HSE03 run on Al3CuTi4 (R3m) finished: density of states N(E) averaged over approximately E_F ± 0.2 eV = 0.584 states/eV per atom
HSE06 run on (110) CuAg3La4 surface (P4/mmm), slab thickness = 7.8 Å finished: density of states N(E) averaged over approximately E_F ± 0.2 eV = 0.808 states/eV per atom
LDA run on Ca2Pd3Sb (P63/mmc), (10-10) surface, 14.5 Å film finished: density of states N(E) averaged over approximately E_F ± 0.2 eV = 0.517 states/eV per atom
r²SCAN+D3(BJ)-ATM run on Mo2NbSe6 (Cm) finished: density of states N(E) averaged over approximately E_F ± 0.2 eV = 0.389 states/eV per atom
HSE06 run on In3Te2 (R-3m) finished: density of states N(E) averaged over approximately E_F ± 0.2 eV = 0.273 states/eV per atom
HSE06 run on Ta4Pd (Fmmm), (010) surface, 9.0 Å film finished: density of states N(E) averaged over approximately E_F ± 0.2 eV = 0.779 states/eV per atom
r²SCAN+rVV10+SOC run on (110) Pb3Li8 surface (C2/m), slab thickness = 12.1 Å finished: density of states N(E) averaged over approximately E_F ± 0.2 eV = 0.253 states/eV per atom
N12 run on (11-20) ZnNiPdSr surface (R3m), slab thickness = 8.5 Å finished: density of states N(E) averaged over approximately E_F ± 0.2 eV = 0.446 states/eV per atom
HSE06 run on (110) Rh2MoTi3 surface (P4/mmm), slab thickness = 8.8 Å finished: density of states N(E) averaged over approximately E_F ± 0.2 eV = 0.526 states/eV per atom
HSE06 run on (001) In5Cu2Sr surface (C2/m), slab thickness = 8.1 Å finished: density of states N(E) averaged over approximately E_F ± 0.2 eV = 0.389 states/eV per atom
r²SCAN run on (100) NiRuHfSi2 surface (I-4m2), slab thickness = 3.8 Å finished: density of states N(E) averaged over approximately E_F ± 0.2 eV = 0.425 states/eV per atom
LDA run on (11-20) ZnCuPt2 surface (R-3m), slab thickness = 8.3 Å finished: density of states N(E) averaged over approximately E_F ± 0.2 eV = 0.554 states/eV per atom